{"compound": "Ge4HfScZr4", "space_group": "P4/m", "method": "r²SCAN", "unsigned on-site spin magnetic moment (Sc, w/ SOC) [Bohr magnetons]": 0.18, "total spin moment (SOC included) [μB per formula unit]": 0.90}
{"compound": "Al3C3Cr4Ta2", "space_group": "C2/c", "method": "r²SCAN", "unsigned on-site spin magnetic moment (Cr, w/ SOC) [Bohr magnetons]": 1.14}
{"compound": "AlNpF6", "space_group": "Fm-3m", "method": "r2SCAN+U", "unsigned on-site spin magnetic moment (Np, w/ SOC) [Bohr magnetons]": 3.34, "total spin moment (SOC included) [μB per formula unit]": 3.88}
{"compound": "Ba2UZrO6", "space_group": "C2/m", "method": "r2SCAN+U", "unsigned on-site spin magnetic moment (U, w/ SOC) [Bohr magnetons]": 1.56}
{"compound": "NiPt4Zn3", "space_group": "I4/mmm", "method": "r²SCAN", "unsigned on-site spin magnetic moment (Ni, w/ SOC) [Bohr magnetons]": 0.98}
{"compound": "Cu2F9PbRb3", "space_group": "P-3m1", "method": "r²SCAN", "unsigned on-site spin magnetic moment (Cu, w/ SOC) [Bohr magnetons]": 0.74, "total spin moment (SOC included) [μB per formula unit]": 1.99}
{"compound": "MnAlCm3S7", "space_group": "P63", "method": "r²SCAN", "unsigned on-site spin magnetic moment (Mn, w/ SOC) [Bohr magnetons]": 4.19, "magnitude of the Cm spin magnetic moment with spin-orbit coupling [Bohr magnetons]": 6.54}
{"compound": "CuIrO5Sr", "space_group": "C2/c", "method": "r²SCAN", "unsigned on-site spin magnetic moment (Cu, w/ SOC) [Bohr magnetons]": 0.50, "unsigned on-site spin magnetic moment (Ir, w/ SOC) [Bohr magnetons]": 0.76}
{"compound": "PbPuBr6", "space_group": "C2/m", "method": "r2SCAN+rVV10", "unsigned on-site spin magnetic moment (Pu, w/ SOC) [Bohr magnetons]": 3.82, "total spin moment (SOC included) [μB per formula unit]": 3.86}
{"compound": "Br8Fe2KPb", "space_group": "C2/m", "method": "r2SCAN+U+rVV10", "unsigned on-site spin magnetic moment (Fe, w/ SOC) [Bohr magnetons]": 3.72}
{"compound": "Ac2CuO4", "space_group": "I4/mmm", "method": "r²SCAN", "unsigned on-site spin magnetic moment (Cu, w/ SOC) [Bohr magnetons]": 0.50}
{"compound": "Cl6CsPu", "space_group": "C2/m", "method": "r2SCAN+rVV10", "unsigned on-site spin magnetic moment (Pu, w/ SOC) [Bohr magnetons]": 2.94}
{"compound": "CoHfZn11", "space_group": "C2/m", "method": "r²SCAN", "unsigned on-site spin magnetic moment (Co, w/ SOC) [Bohr magnetons]": 1.20, "total spin moment (SOC included) [μB per formula unit]": 1.27}
{"compound": "Rh4PdPt3", "space_group": "C2/m", "method": "r²SCAN", "unsigned on-site spin magnetic moment (Rh, w/ SOC) [Bohr magnetons]": 0.00}
{"compound": "Ba3FeS6U", "space_group": "R-3c", "method": "r2SCAN+rVV10", "unsigned on-site spin magnetic moment (Fe, w/ SOC) [Bohr magnetons]": 3.49, "unsigned on-site spin magnetic moment (U, w/ SOC) [Bohr magnetons]": 1.78}
{"compound": "Cl4Cs2I2U", "space_group": "I4/mmm", "method": "r2SCAN+U", "unsigned on-site spin magnetic moment (U, w/ SOC) [Bohr magnetons]": 1.74, "total spin moment (SOC included) [μB per formula unit]": 1.88}